Calculated properties

one-shot HSE06 on r2SCAN+rVV10 orbitals and geometries run on free-standing brookite TiO2(210) slab with 4 cation layers, Miller indices referred to a 9.2 × 5.4 × 5.1 Å cell, 4 HF adsorbed per 73 Å² surface cell on each side (remark: this method missed its lab check; sensitive to the arrangement of H; the k-mesh can miss a band edge) finished: mean bulk-based ionization potential (IP) of the top and bottom surfaces = 8.44 eV
one-shot HSE06 on r2SCAN+rVV10 orbitals and geometries run on free-standing ZrO2 slab (parent phase: tetragonal P42/nmc, orientation: (101), cation layers: 6), hkl for a 3.6 × 3.6 × 5.2 Å cell, adsorbate-free, 2 Zr → Lu substitution + 1 O vacancy per 45 Å² cell, Lu in cation layer 1 from the surface (remark: not checked against measurements; the k-mesh can miss a band edge; 4f levels left out) finished: ionisation potential of the dopant-side surface = 7.39 eV, IE (face away from the dopants) = 7.69 eV, electron affinity of the surface near the dopants = 2.08 eV, EEA at the face opposite the dopant side = 2.38 eV, calculated band-gap energy (counting any surface states) = 5.31 eV
HSE06 on r2SCAN+rVV10 geometries run on a free-standing (110) film of 8 cation layers cut from cubic (fluorite, Fm-3m) CeO2, at +2% biaxial strain, bare (remark: this method missed its lab check; the k-mesh can miss a band edge) finished: mean bulk-based ionization potential (IP) of the top and bottom surfaces = 6.13 eV
one-shot HSE06 on r2SCAN+rVV10 orbitals and geometries run on free-standing Hf0.5Zr0.5O2 slab (parent phase: polar orthorhombic Pca21, orientation: (111), cation layers: 6), polar axis c, Hf and Zr in alternate planes, 1×2 cell, with 2 × (OH⁻ added on the positive face and H⁺ added on the negative face), doped with 1 Si for Hf per 91 Å² cell, dopants in the outermost cation layer at the polarization's positive face (remark: not checked against measurements; includes a lasting rearrangement of the host; sensitive to the arrangement of H; the k-mesh can miss a band edge) finished: ionisation energy of the positively polarised face = 7.56 eV, ionisation potential at the negatively polarised face = 7.00 eV, electron affinity of the positive polar surface = 1.99 eV, Eea (negatively polarised face) = 1.43 eV, calculated band-gap energy (counting any surface states) = 5.56 eV
one-shot HSE06 on r2SCAN+rVV10 orbitals and geometries run on substrate-free Hf0.5Zr0.5O2 film 6 cation layers thick, cut parallel to the (010) plane of the monoclinic P21/c crystal, plane-by-plane Hf/Zr alternation, 1 × (3 O exchanged for 2 N) per surface, cell area 27 Å² (remark: this method missed its lab check; the k-mesh can miss a band edge) finished: ionisation potential from the bulk valence band maximum at the higher-vacuum-level face = 6.96 eV
r2SCAN+rVV10 run on free-standing ZrO2 slab (parent phase: polar orthorhombic Pca21, orientation: (001), cation layers: 6), c as the polar axis, per 1×2 cell of area 53 Å²: 2 Y replacing Zr in the innermost layers, 1 O missing, negative surface decorated with 2 H⁺ and positive surface with as many OH⁻ (remark: not checked against measurements; the doped film is only metastable; sensitive to the arrangement of H; the k-mesh can miss a band edge) finished: ionisation energy of the positively polarised face = 6.57 eV, ionisation potential at the negatively polarised face = 7.05 eV, electron affinity of the positive polar surface = 2.58 eV, Eea (negatively polarised face) = 3.06 eV, calculated band-gap energy (counting any surface states) = 3.99 eV
r2SCAN+rVV10 run on free-standing HfO2 slab (parent phase: polar orthorhombic Pca21, orientation: (111), cation layers: 6), polar c axis, 1 OH⁻ and 1 H⁺ on the positive and negative faces respectively, doping 2 Y_Hf and 1 O vacancy per 45 Å², dopants in the slab center (remark: not checked against measurements; sensitive to the arrangement of H; the k-mesh can miss a band edge) finished: ionisation energy of the positively polarised face = 6.52 eV, ionisation potential at the negatively polarised face = 5.95 eV, electron affinity of the positive polar surface = 2.14 eV, Eea (negatively polarised face) = 1.57 eV, calculated band-gap energy (counting any surface states) = 4.39 eV
r2SCAN+rVV10 run on free-standing ZrO2 slab (parent phase: polar orthorhombic Pca21, orientation: (100), cation layers: 6), gallium substituted for zirconium in the outermost cation layer, 2 Ga and 1 oxygen vacancy per 51 Å² (1×2) cell, bare surfaces, polar axis along c (remark: not checked against measurements; the doped film is only metastable; the k-mesh can miss a band edge) finished: ionisation potential of the dopant-side surface = 7.94 eV, IE (face away from the dopants) = 7.55 eV, electron affinity of the surface near the dopants = 3.96 eV, EEA at the face opposite the dopant side = 3.57 eV, calculated band-gap energy (counting any surface states) = 3.98 eV
one-shot HSE06 on r2SCAN+rVV10 orbitals and geometries run on a free-standing (111) film of 6 cation layers cut from polar orthorhombic (Pca21) HfO2, polar axis c, with 1 × (OH⁻ added on the positive face and H⁺ added on the negative face), doped with 1 Ti for Hf per 45 Å² cell, dopants in the outermost cation layer at the polarization's positive face (remark: not checked against measurements; sensitive to the arrangement of H; the k-mesh can miss a band edge) finished: ionisation energy of the positively polarised face = 7.33 eV, ionisation potential at the negatively polarised face = 6.75 eV, electron affinity of the positive polar surface = 2.37 eV, Eea (negatively polarised face) = 1.79 eV, calculated band-gap energy (counting any surface states) = 4.96 eV
one-shot HSE06 on r2SCAN+rVV10 orbitals and geometries run on 6-cation-layer rutile (P42/mnm) TiO2(110) slab in vacuum, 2×1 cell with bare faces: 1 Sr substituted for Ti, 1 V_O, 38 Å² cell, dopant layer = 2nd cation layer from the surface (remark: not checked against measurements; the k-mesh can miss a band edge) finished: ionisation potential of the dopant-side surface = 8.70 eV, IE (face away from the dopants) = 8.36 eV
r2SCAN+rVV10 run on free-standing Hf0.5Zr0.5O2 slab (parent phase: polar orthorhombic Pca21, orientation: (111), cation layers: 6), polar axis c, Hf and Zr in alternating planes, 1×2 cell, with 2 OH⁻ on the positive face and 2 H⁺ on the negative face, doped with 2 Y for Hf and 1 O vacancy per 91 Å² cell, dopants in the middle layers (remark: not checked against measurements; sensitive to the arrangement of H; the k-mesh can miss a band edge) finished: ionisation energy of the positively polarised face = 6.55 eV, ionisation potential at the negatively polarised face = 5.84 eV, electron affinity of the positive polar surface = 3.01 eV, Eea (negatively polarised face) = 2.30 eV, calculated band-gap energy (counting any surface states) = 3.54 eV
one-shot HSE06 on r2SCAN+rVV10 orbitals and geometries run on free-standing ZrO2 slab (parent phase: polar orthorhombic Pca21, orientation: (100), cation layers: 6), polar axis c, 1×2 cell, bare, doped with 1 N for O and 1 F for O per 51 Å² cell, dopants in the middle layers (remark: not checked against measurements; the doped film is only metastable; the k-mesh can miss a band edge) finished: ionization potential (IP) at the face with the higher vacuum level = 8.22 eV, IP (surface with the lower vacuum level) = 8.08 eV, electron affinity Eea of the termination with the higher vacuum energy = 3.27 eV, E_vac − E_CBM on the side where the vacuum level is lower = 3.12 eV, calculated band-gap energy (counting any surface states) = 4.96 eV
one-shot HSE06 on r2SCAN+rVV10 orbitals and geometries run on a free-standing (001) film of 6 cation layers cut from polar orthorhombic (Pca21) Hf0.5Zr0.5O2, polar axis c, Hf and Zr in alternate planes, 1×2 cell, with 2 × (OH⁻ added on the positive face and H⁺ added on the negative face), doped with 2 In for Hf and 1 O vacancy per 53 Å² cell, dopants in the outermost cation layer at the polarization's negative face (remark: not checked against measurements; includes a lasting rearrangement of the host; sensitive to the arrangement of H; the k-mesh can miss a band edge) finished: ionisation energy of the positively polarised face = 7.37 eV, ionisation potential at the negatively polarised face = 6.45 eV, electron affinity of the positive polar surface = 3.21 eV, Eea (negatively polarised face) = 2.29 eV, calculated band-gap energy (counting any surface states) = 4.17 eV
r2SCAN+rVV10 run on a free-standing (11-20) film of 6 cation layers cut from α (corundum, R-3c) Al2O3, indexed on a 4.8 × 4.8 × 13.0 Å cell, with 1 × (3 O replaced by 2 N) on each face per 36 Å² cell (remark: the same calculation in HSE06 missed its lab check; the k-mesh can miss a band edge) finished: mean bulk-based ionization potential (IP) of the top and bottom surfaces = 7.64 eV
r2SCAN+rVV10 run on free-standing Hf0.5Zr0.5O2 slab (parent phase: polar orthorhombic Pca21, orientation: (001), cation layers: 6), polar axis c, Hf and Zr in alternating planes, 1×2 cell, with 2 OH⁻ on the positive face and 2 H⁺ on the negative face, doped with 1 Mg for Hf and 1 O vacancy per 53 Å² cell, dopants in the middle layers (remark: not checked against measurements; the doped film is only metastable; sensitive to the arrangement of H; the k-mesh can miss a band edge) finished: ionisation energy of the positively polarised face = 6.48 eV, ionisation potential at the negatively polarised face = 5.89 eV, electron affinity of the positive polar surface = 2.61 eV, Eea (negatively polarised face) = 2.02 eV, calculated band-gap energy (counting any surface states) = 3.87 eV
one-shot HSE06 on r2SCAN+rVV10 orbitals and geometries run on 6-cation-layer rutile (P42/mnm) SnO2(100) slab in vacuum, 2×1 slab, coverage of 3 HF per 30 Å² on each face (remark: this method missed its lab check; some molecules are loosely bound and turn easily; sensitive to the arrangement of H; the k-mesh can miss a band edge) finished: mean bulk-based ionization potential (IP) of the top and bottom surfaces = 9.65 eV
r2SCAN+rVV10 run on a free-standing (001) film of 6 cation layers cut from antipolar orthorhombic (Pbca) ZrO2, indexed on a 10.1 × 5.3 × 5.1 Å cell, bare, doped with 2 La for Zr and 1 O vacancy per 53 Å² cell, dopants in the second cation layer (remark: not checked against measurements; the k-mesh can miss a band edge) finished: ionisation potential of the dopant-side surface = 7.86 eV, IE (face away from the dopants) = 6.58 eV, electron affinity of the surface near the dopants = 4.40 eV, EEA at the face opposite the dopant side = 3.11 eV, calculated band-gap energy (counting any surface states) = 3.46 eV
one-shot HSE06 on r2SCAN+rVV10 orbitals and geometries run on free-standing HfO2 slab (parent phase: tetragonal P42/nmc, orientation: (101), cation layers: 5), indexed to lattice parameters 3.6, 3.6 and 5.2 Å, peroxo groups on both faces, from 4 added O per 45 Å² cell on each (remark: this method missed its lab check; it may have no barrier to the lower form; only metastable; the k-mesh can miss a band edge) finished: mean bulk-based ionization potential (IP) of the top and bottom surfaces = 8.92 eV
r2SCAN+rVV10 run on free-standing Hf0.5Zr0.5O2 slab (parent phase: polar orthorhombic Pca21, orientation: (010), cation layers: 6), polar axis c, Hf and Zr in alternate planes, 2×1 cell, bare, doped with 2 Gd for Hf and 1 O vacancy per 53 Å² cell, dopants in the second cation layer (remark: not checked against measurements; includes a move of the O vacancy to the surface; the k-mesh can miss a band edge; 4f levels left out) finished: ionisation potential of the dopant-side surface = 7.28 eV, IE (face away from the dopants) = 8.08 eV, electron affinity of the surface near the dopants = 3.15 eV, EEA at the face opposite the dopant side = 3.95 eV, calculated band-gap energy (counting any surface states) = 4.14 eV
r2SCAN+rVV10 run on a free-standing (101) film of 6 cation layers cut from tetragonal (P42/nmc) Hf0.5Zr0.5O2, indexed on a 3.6 × 3.6 × 5.2 Å cell, Hf and Zr in alternate planes, 1×2 cell, bare, doped with 2 La for Hf and 1 O vacancy per 90 Å² cell, dopants in the outermost cation layer at the face with the lower vacuum level before doping (remark: not checked against measurements; the k-mesh can miss a band edge) finished: IE on the side of the slab with the higher vacuum level before doping = 7.29 eV, ionization potential, face with the lower vacuum level before doping = 6.58 eV, electron affinity at the face with the higher vacuum level before doping = 2.69 eV, electron affinity on the side that had the lower vacuum level in the undoped film = 1.98 eV, calculated band-gap energy (counting any surface states) = 4.60 eV
r2SCAN+rVV10 run on a free-standing (0001) film of 2 cation layers cut from wurtzite (P63mc) AlN, 2×2 cell, with 3 × (OH⁻ added on the positive face and H⁺ added on the negative face) per 33 Å² cell (remark: the same calculation in HSE06 missed its lab check; it may have no barrier to the lower form; sensitive to the arrangement of H; only metastable; the k-mesh can miss a band edge) finished: ionization energy from the bulk VBM at the positive polar surface = 6.97 eV, ionisation energy from the bulk band edge (polarisation's negative face) = 4.84 eV
r2SCAN+rVV10 run on 4-cation-layer rutile (P42/mnm) GeO2(110) slab in vacuum, 2×1 cell, 1 × (3 O replaced by 2 N) on each face per 36 Å² cell (remark: the same calculation in HSE06 missed its lab check; the k-mesh can miss a band edge) finished: mean bulk-based ionization potential (IP) of the top and bottom surfaces = 8.16 eV
r2SCAN+rVV10 run on a free-standing (100) film of 6 cation layers cut from polar orthorhombic (Pca21) HfO2, polar axis c, 1×2 cell, bare, doped with 2 Sc for Hf and 1 O vacancy per 51 Å² cell, dopants in the second cation layer (remark: not checked against measurements; the k-mesh can miss a band edge) finished: ionisation potential of the dopant-side surface = 7.36 eV, IE (face away from the dopants) = 7.67 eV, electron affinity of the surface near the dopants = 3.34 eV, EEA at the face opposite the dopant side = 3.65 eV, calculated band-gap energy (counting any surface states) = 4.02 eV
r2SCAN+rVV10 run on a free-standing (0001) film of 7 cation layers cut from wurtzite (P63mc) ZnO, 2×2 cell, with 2 × (OH⁻ added on the positive face and H⁺ added on the negative face), doped with 1 In for Zn and 1 N for O per 36 Å² cell, dopants in the outermost cation layer at the polarization's positive face (remark: not checked against measurements; sensitive to the arrangement of H; the k-mesh can miss a band edge) finished: ionisation energy of the positively polarised face = 5.40 eV, ionisation potential at the negatively polarised face = 4.45 eV, electron affinity of the positive polar surface = 4.38 eV, Eea (negatively polarised face) = 3.43 eV, calculated band-gap energy (counting any surface states) = 1.02 eV